Calculated properties

With vdW-DF-cx, we obtain for Ni2Ag3Cu2Ga (space group Pmmm) (-3% biaxial strain in the (001) plane) a calculated band gap E_g of 0.0 eV.
With DFT (PBEsol), we obtain for monoclinic ordered Ge0.5Si2.5N4 (space group Pm) (under biaxial strain of +0.75% in the (001) plane) a calculated band gap E_g of 3.9 eV.
With DFT (PBE), we obtain for Pb2ZrSnO6 (space group P4/mmm) (at 2.5 GPa) a calculated band gap E_g of 2.3 eV.
Calculations on orthorhombic ScNbSi2 (space group Pmn21) (under biaxial strain of +1.2% in the (010) plane) with DFT-LDA yield a calculated band gap E_g of 0.0 eV.